Simulation summary

r²SCAN+rVV10 predicts that spinel Lu₂CdSe₄ has an E_f of -1.71 eV per atom.
r2SCAN meta-GGA gives Hf1 Os1 P1 [P6̄2m] an E_f of -0.95 eV per atom.
r2SCAN meta-GGA gives Hf1 Sn1 Zr1 [I4/mmm] an E_f of -0.45 eV per atom.
r2SCAN meta-GGA gives PaSbO4 [C2/c] an E_f of -2.80 eV per atom.
r2SCAN meta-GGA predicts that Cd1 F8 Pb3 [Pm3̄m] has an E_f of -2.53 eV per atom.
r²SCAN+rVV10 gives B3 N3 Na2 Se1 [P321] an E_f of -1.27 eV per atom.
r2SCAN meta-GGA predicts that H2 Na1 O4 V1 [Fdd2] has an E_f of -1.92 eV per atom.
r²SCAN+rVV10 gives Pb1 Pt2 Yb1 [Pmma] an E_f of -0.77 eV per atom.
r²SCAN+rVV10 predicts that Al1 In1 S3 [Pnnm] has an E_f of -1.01 eV per atom.
r2SCAN meta-GGA gives WReSi3 [P4/nmm] an E_f of -0.23 eV per atom.
r2SCAN meta-GGA predicts that LaRh2P2 [P4/nmm] has an E_f of -1.23 eV per atom.
r²SCAN+rVV10 gives Ta2NbBi [I4/mmm] an E_f of -0.01 eV per atom.